Simulation summary

(010) Hg₄MgSeTe₄ surface [Imm2, no. 44], 4.6 Å thin film by DFT (r2SCAN) => ionization potential (IP) 5.32 eV
Ca₂LaN₄Ta [Pmn2₁, no. 31], neutral lanthanum vacancy, 32-atom supercell by hybrid DFT (HSE06) => computed largest eigenvalue gap in the neighborhood of the Fermi level 2.102 eV, computed occupied-unoccupied gap 0.963 eV, total magnetization of the cell 3 Bohr magnetons, maximum local spin moment 0.605 Bohr magnetons
CrRh₃ [Pm3̄m, no. 221] by GAM => mean density of states in a window of roughly ±0.4 eV centred on E_F 1.099 states/eV per atom, DOS spin polarization near E_F 27.04 %, maximum local spin moment 2.426 Bohr magnetons
Al₃NiPt₂ [P4̄m2, no. 115], platinum-site gallium, 1 of 8 replaced by DFT (PBEsol) => mean density of states in a window of roughly ±0.4 eV centred on E_F 0.535 states/eV per atom
BaNi₄SrZn₆ [Amm2, no. 38] by vdW-DF2 (remark: doubtful: it includes the strain energy of another functional's geometry) => enthalpy of mixing ΔH_mix from the Cmcm end members SrNi₂Zn₃ and BaNi₂Zn₃ 3.473 meV/atom
(112̄0) BiInSe₂ surface [R3m, no. 160], 4.2 Å thin film by optB86b-vdW => EA 3.36 eV
BaSi2 [P6/mmm], Cr substituting for Si, 1 in 24 by DFT (r2SCAN) => mean density of states in a window of roughly ±0.4 eV centred on E_F 0.458 states/eV per atom, DOS spin polarization near E_F -0.47 %, total magnetization of the cell 3.96 Bohr magnetons, maximum local spin moment 3.902 Bohr magnetons
(010) copper indium disulfide surface [Pna2₁, no. 33], 15.5 Å thin film by DFT (r2SCAN) => EA 4.41 eV; vs lab value: CuInS2 (chalcopyrite, I-42d): electron affinity = 4.04 eV
BNi₂Pt [Cmcm, no. 63], neutral nickel vacancy, 24-atom supercell by DFT (r2SCAN) => average outward displacement of the defect's nearest neighbors -0.012 Å, maximum host-atom displacement 0.141 Å
GeSe₄Sn, tin-site antimony in a sheet, 1 of 4 replaced by hybrid DFT (HSE06) (remark: doubtful: it includes the strain energy of another functional's geometry) => substitution energy 0.86 eV
VMo6 [R-3m], (10-11) surface, 3.7 Å film by DFT-LDA => mean density of states in a window of roughly ±0.2 eV centred on E_F 1.232 states/eV per atom
CuHf₂NaSe₅ [P2₁/m, no. 11], copper-site magnesium, 1 of 4 replaced by DFT (r2SCAN) => length of lattice vector a 3.807 Å, length of lattice vector b 16.38 Å, cell parameter along the c axis 7.166 Å, avg. dopant–NN distance (4 neighbors) 2.483 Å, relative change in mean atomic volume 0.961 %
(100) CaNi₄Sb₂ surface [P4₂/mnm, no. 136], 3.8 Å thin film by hybrid DFT (HSE06) => mean density of states in a window of roughly ±0.2 eV centred on E_F 0.480 states/eV per atom
MnFe6Pt3Ni4 [P4mm], Co substituting for Fe (site 4 of 6), 16.7% Co by DFT (PBEsol) => mean density of states in a window of roughly ±0.4 eV centred on E_F 0.956 states/eV per atom, DOS spin polarization near E_F -40.18 %, total magnetization of the cell 22.36 Bohr magnetons, maximum local spin moment 3.218 Bohr magnetons
As₂Hf₂IrRh [P4̄m2, no. 115] by hybrid DFT (HSE06) => computed band gap E_g 0.72 eV
Bi₂OS₂ [C2/m, no. 12], 2D sheet, 2-layer stack by DFT-LDA => EA 3.84 eV
GeMg₂N₄Sn [Pmn2₁, no. 31], tin-site silicon, 1 of 4 replaced by DFT (r2SCAN) => substitution energy -2.73 eV
O₇Sn₂Sr₃ [Cmcm, no. 63], tin-site copper, 1 of 4 replaced by r2SCAN+D3(BJ) => total magnetization of the cell 1 Bohr magnetons, maximum local spin moment 0.522 Bohr magnetons
CsCl-type InYb by PBEsol+SOC => mean density of states in a window of roughly ±0.4 eV centred on E_F 0.455 states/eV per atom
InAl2As2Sb [P3m1], Sn substituting for As (site 3 of 4), 1 in 12 by DFT (r2SCAN) => substitution energy 1.85 eV
As₂BGa₂Sb [Imm2, no. 44] by DFT (r2SCAN) => K_0 80 GPa
C₂N₄Si [Pn3̄m, no. 224], silicon-site platinum, 1 of 8 replaced by hybrid DFT (HSE06) => substitution energy 9.53 eV
Y3NO3 [R-3m], C substituting for N, 1 in 4 by DFT-LDA => computed largest eigenvalue gap in the neighborhood of the Fermi level 1.186 eV, computed occupied-unoccupied gap 0.000 eV
(110) CoFeNi₄ surface [Pmm2, no. 25], 6.0 Å thin film by DFT (PBEsol) => mean density of states in a window of roughly ±0.2 eV centred on E_F 1.241 states/eV per atom, maximum local spin moment 2.861 Bohr magnetons